{"compound": "C2HfSi", "space_group": "R3m, rhombohedral", "system": "-2% [0001] uniaxial strain", "method": "GGA-PBEsol", "C11 [GPa]": 287.3, "C12 [GPa]": 103.1, "C13 [GPa]": 115.0, "C33 [GPa]": 378.8, "C44 [GPa]": -7.75}
{"compound": "Al5CuTaW", "space_group": "P4/mmm, tetragonal", "method": "EAM (force field)", "C11 [GPa]": 125.6, "C12 [GPa]": 148.9, "C13 [GPa]": 102.8, "C33 [GPa]": 133.7, "C44 [GPa]": 44.24}
{"compound": "AgCu2Ge", "space_group": "Fm-3m, cubic", "method": "PET-OMat-S (machine-learned potential)", "C11 [GPa]": 104.1, "C12 [GPa]": 105.0, "C44 [GPa]": 24.08}
{"compound": "NbVB", "space_group": "P3m1", "method": "GGA-PBEsol", "remark": "doubtful: the cell is unstable against strain in DFT", "C11 [GPa]": 343.4, "C12 [GPa]": 136.3, "C13 [GPa]": 108.9, "C33 [GPa]": 308.1, "C44 [GPa]": 7.33}
{"compound": "Ga2Ta", "space_group": "P6/mmm, hexagonal", "method": "PET-OMAD-S (machine-learned potential)", "C11 [GPa]": 141.8, "C12 [GPa]": 163.3, "C13 [GPa]": 99.54, "C33 [GPa]": 254.0, "C44 [GPa]": 53.99}
{"compound": "O2Rb", "space_group": "I4/mmm, tetragonal", "system": "in the unit cell of BaO2", "method": "PET-OMAD-S (machine-learned potential)", "C11 [GPa]": 76.72, "C12 [GPa]": 91.77, "C13 [GPa]": 12.27, "C33 [GPa]": 103.0, "C44 [GPa]": -4.24}
{"compound": "Ni2Pt3", "space_group": "P-3m1, trigonal", "method": "GGA-PBEsol", "remark": "doubtful: the cell is unstable against strain in DFT", "C11 [GPa]": 266.5, "C12 [GPa]": 278.9, "C13 [GPa]": 149.1, "C33 [GPa]": 397.2, "C44 [GPa]": 30.75}
{"compound": "TiSiC2", "space_group": "R3m", "method": "SevenNet-0 (machine-learned potential)", "remark": "doubtful: it relaxed to a cell whose proportions differ from the given one's by over 8%", "C11 [GPa]": 220.7, "C12 [GPa]": 307.3, "C13 [GPa]": 125.7, "C33 [GPa]": 231.4, "C44 [GPa]": -674.7}